{"formula": "AlBeRe2Si2", "sg": "P4mm", "xc": "r2SCAN meta-GGA", "highest magnetic moment on any atom [μB]": 0.23, "magnetization [T]": 0.12, "Fermi-level spin polarization magnitude [%]": 75, "energetic preference for ferromagnetism over the lowest-lying alternative ordering [meV per magnetic atom]": 10.5}
{"formula": "VScSi", "sg": "P4/nmm", "xc": "r2SCAN meta-GGA", "remark": "the magnetic order is undecided", "highest magnetic moment on any atom [μB]": 0.22, "magnetization [T]": 0.14, "Fermi-level spin polarization magnitude [%]": 27, "energetic preference for ferromagnetism over the lowest-lying alternative ordering [meV per magnetic atom]": 2.8}
{"formula": "Rh4OsEu2B4", "sg": "Fmmm", "xc": "r2SCAN meta-GGA", "highest magnetic moment on any atom [μB]": 6.63, "magnetization [T]": 0.99, "Fermi-level spin polarization magnitude [%]": 59, "energetic preference for ferromagnetism over the lowest-lying alternative ordering [meV per magnetic atom]": 15}
{"formula": "Fe4ScSi2", "sg": "Pnnm", "xc": "r2SCAN meta-GGA", "highest magnetic moment on any atom [μB]": 2.43, "magnetization [T]": 0.00, "Fermi-level spin polarization magnitude [%]": 0.0, "energetic preference for ferromagnetism over the lowest-lying alternative ordering [meV per magnetic atom]": -7}
{"formula": "RhLi", "sg": "Pm-3m", "xc": "r2SCAN meta-GGA", "remark": "the magnetic order is undecided", "highest magnetic moment on any atom [μB]": 0.37, "magnetization [T]": 0.18, "Fermi-level spin polarization magnitude [%]": 35, "energetic preference for ferromagnetism over the lowest-lying alternative ordering [meV per magnetic atom]": 3}
{"formula": "TcCo2O6", "sg": "P-31m", "xc": "r2SCAN meta-GGA", "remark": "the magnetic order is undecided", "highest magnetic moment on any atom [μB]": 0.55, "magnetization [T]": 0.14, "Fermi-level spin polarization magnitude [%]": 89, "energetic preference for ferromagnetism over the lowest-lying alternative ordering [meV per magnetic atom]": 2}
{"formula": "MoF3", "sg": "R-3c", "xc": "r2SCAN+U", "highest magnetic moment on any atom [μB]": 1.75, "magnetization [T]": 0.00, "energetic preference for ferromagnetism over the lowest-lying alternative ordering [meV per magnetic atom]": -12, "lab value": "ordered moment = 3 μB (distorted ReO3 type, for Mo)"}
{"formula": "TiMn2S6", "sg": "P-3m1", "xc": "r2SCAN+rVV10", "remark": "the magnetic order is undecided", "highest magnetic moment on any atom [μB]": 3.02, "magnetization [T]": 0.42, "energetic preference for ferromagnetism over the lowest-lying alternative ordering [meV per magnetic atom]": 0.0}
{"formula": "MoReO4F2", "sg": "P4/mmm", "xc": "r2SCAN+rVV10", "remark": "the magnetic order is undecided", "highest magnetic moment on any atom [μB]": 0.42, "magnetization [T]": 0.07, "Fermi-level spin polarization magnitude [%]": 4, "energetic preference for ferromagnetism over the lowest-lying alternative ordering [meV per magnetic atom]": 1}
{"formula": "RuSc2Lu", "sg": "I-42m", "xc": "r2SCAN meta-GGA", "remark": "the magnetic order is undecided", "highest magnetic moment on any atom [μB]": 0.11, "magnetization [T]": 0.05, "Fermi-level spin polarization magnitude [%]": 15, "energetic preference for ferromagnetism over the lowest-lying alternative ordering [meV per magnetic atom]": 3}
{"formula": "Cs3Te", "sg": "I-42m", "xc": "r2SCAN+rVV10", "highest magnetic moment on any atom [μB]": 0.06, "magnetization [T]": 0.02, "Fermi-level spin polarization magnitude [%]": 99}
{"formula": "Th2Y2TlO6", "sg": "I4/mmm", "xc": "r2SCAN meta-GGA", "highest magnetic moment on any atom [μB]": 0.49, "magnetization [T]": 0.00, "energetic preference for ferromagnetism over the lowest-lying alternative ordering [meV per magnetic atom]": -154}